| Compound | Symmetry | System | Method | Remark | Result |
|---|---|---|---|---|---|
| Hf2RuNb2N5 | R3m | on the lattice of Hf2ZrNb2N5 | r²SCAN | doubtful | density of states N(E) averaged over approximately EF ± 0.2 eV 0.305 states/eV per atom |
| half-Heusler IrMnSb | - | -2.4% uniaxial strain along [001] | revPBE | - | density of states N(E) averaged over approximately EF ± 0.2 eV 0.470 states/eV per atom; average vF 4.290 10⁵ m/s; spin polarization around the Fermi energy 47.06 %; largest single-site spin moment (m_max) 3.268 μ_B |
| Cd2HgBr3I3 | I-4m2 | - | PBE+D3(BJ) | doubtful | density of states N(E) averaged over approximately EF ± 0.2 eV 0.050 states/eV per atom |
| WMoSe6 | P4/mmm | - | optB88-vdW | doubtful | density of states N(E) averaged over approximately EF ± 0.2 eV 0.762 states/eV per atom |
| YAuO3 | R32 | on the lattice of YInO3 | PBEsol | - | density of states N(E) averaged over approximately EF ± 0.2 eV 0.924 states/eV per atom |
| VSnSe4 | P-3m1 | - | PBE+D3(BJ) | doubtful: the average over energy may be far from the value at the Fermi level itself, and can even change the other way | density of states N(E) averaged over approximately EF ± 0.2 eV 0.432 states/eV per atom |
| B2 AuZn | Pm-3m | +1.5% shear strain between [001] and [110] | LDA | - | density of states N(E) averaged over approximately EF ± 0.2 eV 0.228 states/eV per atom; average vF 15.32 10⁵ m/s; strain-induced change in total energy 0.725 meV atom⁻¹; τ_shear 0.984 GPa |
| LiCoSc2 | Fm-3m | on the lattice of LiRhSc2 | r²SCAN | - | density of states N(E) averaged over approximately EF ± 0.2 eV 0.684 states/eV per atom; average vF 3.547 10⁵ m/s; spin polarization around the Fermi energy -3.76 %; largest single-site spin moment (m_max) 1.111 μ_B |